Calculated properties

When the (10-10) surface plane of stage-1 LiC6 (7.5 Å thick) is calculated with PBE (remark: doubtful: it includes the strain energy of another functional's geometry), the surface energy per unit area is 3.8 J/m².

We ran RPBE on the (010) surface plane of TiMoCo (space group Ima2, No. 46) (11.7 Å thick) (remark: doubtful: it includes the strain energy of another functional's geometry) and found that its surface energy per unit area is 2.4 J/m².

We ran PET-MAD-S 1.6 (machine-learned potential) on the (001) surface plane of TiMo2Si6 (space group C222, No. 21) (6.5 Å thick) and found that its surface energy per unit area is 2.1 J/m².

When the (010) surface plane of Ge3Si6C (space group Cm, No. 8) (3.8 Å thick) is calculated with PET-OMat-S (machine-learned potential), the surface energy per unit area is 1.0 J/m².

We ran PBEsol on the (11-20) surface plane of Ga2AlAs3 (space group P3m1, No. 156) (4.1 Å thick) (remark: doubtful: it includes the strain energy of another functional's geometry) and found that its surface energy per unit area is 0.6 J/m².

We ran PBE+D3 on the (110) surface plane of LiAsSe2 (space group C2/m, No. 12) (16.2 Å thick) (remark: doubtful: it includes the strain energy of another functional's geometry) and found that its surface energy per unit area is 0.3 J/m².

When the (10-10) surface plane of PbCa2F6 (space group P-3m1, No. 164) (13.7 Å thick) is calculated with PET-MAD-S 1.6+D3(BJ) (machine-learned potential), the surface energy per unit area is 0.8 J/m².

When the (11-20) surface plane of CaZn2As2 (space group P-3m1, No. 164) (4.2 Å thick) is calculated with PET-MAD-S 1.6 (machine-learned potential), the surface energy per unit area is 0.7 J/m².

We ran CHGNet 0.3.0 (machine-learned potential) on the (001) surface plane of titanium monoboride (TiB) (space group Pnma, No. 62) (4.6 Å thick) and found that its surface energy per unit area is 2.2 J/m².

When the (10-10) surface plane of Zn6As3BrCl2 (space group P31m, No. 157) (12.3 Å thick) is calculated with PET-MAD-S 1.6 (machine-learned potential), the surface energy per unit area is 0.2 J/m².

We ran SevenNet-l3i5 (machine-learned potential) on the (010) surface plane of Ge2N2O (space group Cmc21, No. 36) (5.8 Å thick) and found that its surface energy per unit area is 1.6 J/m².

When the (010) surface plane of Ge2BiSbTe5 (space group Cm, No. 8) (9.1 Å thick) is calculated with PET-MAD-S 1.6 (machine-learned potential), the surface energy per unit area is 0.2 J/m².

When the (001) surface of epsilon-Bi2O3 (space group Pccn) (11.2 Å film) is calculated with PBE (remark: doubtful: it includes the strain energy of another functional's geometry), the surface energy per unit area is 0.8 J/m².

When the (110) surface plane of Pb2TeSe (space group Pmc21, No. 26) (9.6 Å thick) is calculated with LDA (remark: doubtful: it includes the strain energy of another functional's geometry), the surface energy per unit area is 0.3 J/m².

When the (001) surface plane of Ru2GeSi (space group P21, No. 4) (9.5 Å thick) is calculated with PBEsol, the surface energy per unit area is 2.5 J/m².

When the (11-20) surface plane of ScCuS2 (space group P3m1, No. 156) (5.6 Å thick) is calculated with PW91 (remark: doubtful: it includes the strain energy of another functional's geometry), the surface energy per unit area is 0.7 J/m².